Within HSE06 on r2SCAN+rVV10 geometries, a free-standing rutile (P42/mnm) TiO2(100) slab with 6 cation layers (at -2% biaxial strain, bare) (remark: not checked against measurements; the k-mesh can miss a band edge) is found to have an EA (bulk band edge, mean of both faces) of 5.15 eV.
Within HSE06 on r2SCAN+rVV10 geometries, a slab model of the tetragonal Hf0.5Zr0.5O2 (110) surface (P42/nmc, free-standing, 6 cation layers) (indexed on a 3.6 × 3.6 × 5.2 Å cell, Hf and Zr in alternate planes, with 2 × (O added as a peroxide) on each face per 26 Å² cell) (remark: not checked against measurements; it may have no barrier to the lower form; only metastable; the k-mesh can miss a band edge) is found to have an EA (bulk band edge, mean of both faces) of 4.52 eV.
a slab model of the monoclinic HfO2 (011) surface (P21/c, free-standing, 8 cation layers) (with 1 HCl taken up on each face per 37 Å² cell) was studied in one-shot HSE06 on r2SCAN+rVV10 orbitals and geometries (remark: not checked against measurements; sensitive to the arrangement of H; the k-mesh can miss a band edge), where its EA (bulk band edge, mean of both faces) equals 2.96 eV.
Within one-shot HSE06 on r2SCAN+rVV10 orbitals and geometries, a freestanding (001)-oriented antipolar Pbca ZrO2 thin film with a thickness of 6 cation layers (indexed on a 10.1 × 5.3 × 5.1 Å cell, in-plane lattice relaxed, with areas as cut, bare) (remark: not checked against measurements; the k-mesh can miss a band edge) is found to have an EA (bulk band edge, mean of both faces) of 2.37 eV.